First-principles data

| Crystal | Case | Functional | Remark | Result |
|---|---|---|---|---|
| clean m-HfO2(-111) | N atom (in C2H6N; bonded to 2 C, and to Hf of the surface; N-C 1.45 to 1.46 Å, N-surface Hf 2.14 Å) of the adsorbed product of the step Hf(NMe2)3* → Hf(NMe2)2* + NMe2* (earlier: Hf(NMe2)4 dissociates at its bond to NMe2), coverage 0.76 × 10¹⁴ cm⁻² | PBEsol ΔSCF on r2SCAN+rVV10 geometries | its lab check passed, but had no case like this; the product may have lower forms | N 1s BE (vs. E_vac of the adsorbate-free surface, one-point calibration to experiment) 402.36 eV |
| bare Mo(110) | N atom (in C4H12N2Ti; bonded to 2 C and Ti, and to Mo of the surface) of the adsorbed product of the step Ti(NMe2)3* → Ti(NMe2)2* + NMe2* (earlier: Ti(NMe2)4 dissociates at its bond to NMe2), coverage 0.89 per nm² | RPBE ΔSCF on r2SCAN+rVV10 geometries | its lab check passed, but had no case like this; the product may have lower forms | BE(N 1s) relative to the Fermi edge with single-line experimental calibration 398.55 eV |
| α-cristobalite SiO2(101) slab carrying 4.9 NH2 per nm² of surface | surface N atom (bonded to H and Si, and to Al of the adsorbate; level with the adsorbate-free surface's top heavy atom) beside the adsorbed product of the step N-H* + AlCl3 → N-AlCl2* + HCl, coverage 0.61 × 10¹⁴ cm⁻² | r2SCAN ΔSCF on r2SCAN+rVV10 geometries | its lab check passed, but had no case like this; one of several forms of this termination; the surface is metastable, as it has a lower form; the product may have lower forms | N 1s BE (vs. E_vac of the adsorbate-free surface, one-point calibration to experiment) 401.89 eV |